Simulation summary

We ran r2SCAN+rVV10 on C11H10N2O2S2 (space group P-1) and found that its modulus of elasticity in shear is 5.1 GPa, its Young's modulus (Y) is 13.7 GPa, its Poisson's ratio ν is 0.33, its mass density is 1.64 g/cc, its hydrostatic bulk modulus is 12.9 GPa and its universal anisotropic index is 5.0.

When tetragonal CoAuZn2 (space group P4/mmm) is calculated with r2SCAN, the modulus of elasticity in shear is 45.6 GPa, the Young's modulus (Y) is 123 GPa, the Poisson's ratio ν is 0.35, the mass density is 11.7 g/cc, the hydrostatic bulk modulus is 134 GPa and the universal anisotropic index is 2.9.

When monoclinic Ti2TeSe3 (space group Pm) is calculated with r2SCAN+rVV10, the modulus of elasticity in shear is 22.0 GPa, the Young's modulus (Y) is 54.1 GPa, the Poisson's ratio ν is 0.23, the mass density is 5.40 g/cc, the hydrostatic bulk modulus is 28.4 GPa and the universal anisotropic index is 2.2.

We ran r2SCAN+rVV10 on orthorhombic Sn3Se2S (space group Immm) and found that its modulus of elasticity in shear is 32.2 GPa, its Young's modulus (Y) is 81.3 GPa, its Poisson's ratio ν is 0.26, its mass density is 5.83 g/cc, its hydrostatic bulk modulus is 57.4 GPa and its universal anisotropic index is 2.3.

We ran r2SCAN on orthorhombic ScB12C2 (space group Imma) and found that its modulus of elasticity in shear is 247 GPa, its Young's modulus (Y) is 554 GPa, its Poisson's ratio ν is 0.12, its mass density is 3.02 g/cc, its hydrostatic bulk modulus is 244 GPa and its universal anisotropic index is 0.08.

When La2AgAl6Si4 (space group R-3m) is calculated with r2SCAN, the modulus of elasticity in shear is 46.5 GPa, the Young's modulus (Y) is 117 GPa, the Poisson's ratio ν is 0.26, the mass density is 4.01 g/cc, the hydrostatic bulk modulus is 81.8 GPa and the universal anisotropic index is 0.40.

When wurtzite-stannite Cu2MnGeS4 is calculated with r2SCAN, the modulus of elasticity in shear is 29.6 GPa, the Young's modulus (Y) is 78.7 GPa, the Poisson's ratio ν is 0.33, the mass density is 4.18 g/cc, the hydrostatic bulk modulus is 77.0 GPa and the universal anisotropic index is 0.23. As measured, it has a density of 4.11 g/cm³ (orthorhombic, X-ray density).

We ran r2SCAN on orthorhombic ScRhPtAu (space group Pmmm) and found that its modulus of elasticity in shear is 82.3 GPa, its Young's modulus (Y) is 215 GPa, its Poisson's ratio ν is 0.31, its mass density is 14 g/cc, its hydrostatic bulk modulus is 188 GPa and its universal anisotropic index is 0.33.